Task: estimate the DFT-PBE result for rhombohedral Sc4GaN5 in R-3m.
Answer: a 3.175 Å, lattice parameter c 38.29 Å, mass density 4.763 g/cm3, average nearest-neighbor distance ⟨dNN⟩ 2.227 Å and average nearest-neighbor distance around Ga (CN = 6) 2.190 Å

Task: estimate the DFT-PBEsol result for a neutral missing Mg atom in orthorhombic MgFeF4 in Cmmm (24-atom cell, from the pure elements) (remark: doubtful).
Answer: E_f 4.40 eV

Q: What does B3LYP give for a neutral Pt vacancy (next to 6 S) in SnPt2S3Se3 in P3m1 (36-atom cell) (remark: doubtful: the k-mesh, or the interpolation on it, may be too coarse)?
A: The computed widest band gap in the vicinity of the Fermi level is 0.580 eV and the computed energy gap between occupied and unoccupied states is 0.580 eV.

Task: estimate the DFT-PBEsol result for Ca3Ag3SbPAs in P-6.
Answer: mass density 5.838 g/cm3, average nearest-neighbor distance ⟨dNN⟩ 2.790 Å, a 7.158 Å, lattice parameter c 4.304 Å, average nearest-neighbor distance around P (CN = 9) 2.882 Å and average nearest-neighbor distance around Sb (CN = 9) 3.012 Å

Q: What does LAK give for a trigonal InGaAlP3(11-20) slab in P3m1 (8.0 Å film)?
A: The computed band gap is 1.96 eV.

Q: What does PET-OMat-S (machine-learned potential) give for Si substituting for Ga (site 2 of 2) in Ga2AlInO6 in R3 (1 in 8)?
A: The ΔE_sub is -0.69 eV.

Q: What does revPBE give for As substituting for S in a sheet of ZrS2 (under +1% of biaxial strain in its plane, 4.17% As) (remark: doubtful)?
A: The computed widest band gap in the vicinity of the Fermi level is 0.906 eV.

Task: estimate the SevenNet-0 (machine-learned potential) result for a free-standing 2D crystal of monoclinic ZrTiSe2Te2 in Pm (1 layer) (remark: doubtful: it includes the strain energy of another functional's geometry).
Answer: formation energy per atom -1.02 eV/atom